Computed values

formula  system  functional  remark  energy relative to the polar orthorhombic Pca2_1 phase [meV per formula unit]
(Sr, Nb) co-doped monoclinic HfO2 (P21/c) with 6.25% Sr and 12.5% Nb on the cation sites  zero pressure, one Hf26Nb4Sr2O64 SQS  HSE06 on r2SCAN+rVV10 geometries  not checked against measurements  -78.0
antipolar orthorhombic (Pbca) ZrO2 with Al on 12.5% of the cation sites and compensating vacancies on 3.12% of the O sites, with the dopants filling adjacent cation planes in turn, normal to the polar phase's b axis  stress-free, Zr28Al4O62 cell  r2SCAN+rVV10  not checked against measurements; the polar phase is strongly distorted  17.4
Ge-substituted Pbca Hf0.25Zr0.75O2 (antipolar orthorhombic), Ge/(all cations) = 3.12%  zero pressure, one Zr24Hf7GeO64 SQS  r2SCAN+rVV10  not checked against measurements  -0.6
antipolar ZrO2 (orthorhombic, Pbca, No. 61) with site occupancies of 12.5% V (cation) and 6.25% N (anion)  zero pressure, one Zr28V4O60N4 SQS  r2SCAN+rVV10  not checked against measurements; the polar phase is strongly distorted; a more distorted form of the stress-free polar phase is lower  26.2
monoclinic Hf0.5Zr0.5O2 of space group P21/c doped with La at a 3.12% cation-site fraction and H at a 1.56% anion-site fraction  zero pressure, one Zr16Hf15LaO63H SQS  LDA  not checked against measurements  -29.3
antipolar orthorhombic (Pbca) HfO2 with Al on 3.12% of the cation sites and P on 3.12% of the cation sites  stress-free, one quasi-random Hf30AlPO64 cell  r2SCAN+rVV10  not checked against measurements; a more distorted form of the stress-free polar phase is lower  -4.3
monoclinic HfO2 of space group P21/c doped with Al at a 6.25% cation-site fraction and H at a 3.12% anion-site fraction  zero pressure, one Hf30Al2O62H2 SQS  LDA  not checked against measurements  -38.4
Ti-doped monoclinic Hf0.25Zr0.75O2 (P21/c) with 6.25% of cation sites substituted  zero pressure, one Zr23Hf7Ti2O64 SQS  HSE06 on r2SCAN+rVV10 geometries  not checked against measurements  -66.3
(Ba, W) co-doped monoclinic ZrO2 (P21/c) with 6.25% Ba and 6.25% W on the cation sites  zero pressure, one Zr28Ba2W2O64 SQS  HSE06 on r2SCAN+rVV10 geometries  not checked against measurements  -48.4
monoclinic (P21/c) ZrO2 with Sr on 3.12% of the cation sites and Mo on 3.12% of the cation sites  stress-free, one quasi-random Zr30SrMoO64 cell  LDA  not checked against measurements  -31.2
La/Cl co-doped o-Hf0.5Zr0.5O2 (nonpolar Pbcn, La on 6.25% of cation sites, Cl on 3.12% of anion sites)  zero pressure, one Hf15Zr15La2O62Cl2 SQS  r2SCAN+rVV10  not checked against measurements  40.6
aluminum and vanadium co-doped HfO2, antipolar orthorhombic phase (Pbca), at 9.38% and 9.38% of cation sites, respectively  zero pressure, one Hf26Al3V3O64 SQS  GGA-PBEsol  not checked against measurements  28.5
lanthanum and tungsten co-doped Hf0.5Zr0.5O2, antipolar orthorhombic phase (Pbca), at 12.5% and 6.25% of cation sites, respectively  zero pressure, one Hf13Zr13La4W2O64 SQS  GGA-PBEsol  not checked against measurements  3.7
Hf0.25Zr0.75O2 in the tetragonal P42/nmc structure with Ba replacing 3.12% of the cations, charge-balanced by vacancies on 1.56% of the O sites  zero pressure, one Zr24Hf7BaO63 SQS  r2SCAN+rVV10  this method missed its lab check  30.6
Ca/Ta co-doped tetragonal HfO2 (P42/nmc) with 3.12% Ca and 6.25% Ta on the cation sites  zero pressure, one Hf29Ta2CaO64 SQS  HSE06 on r2SCAN+rVV10 geometries  the same calculation in r2SCAN+rVV10 missed its lab check; the tetragonal cell is distorted, and is tetragonal only on average  50.6
Pr-doped orthorhombic Pbcn HfO2 with 6.25% of cation sites doped and charge-compensating O vacancies on 1.56% of O sites  zero pressure, one Hf30Pr2O63 SQS  GGA-PBEsol  not checked against measurements  76.6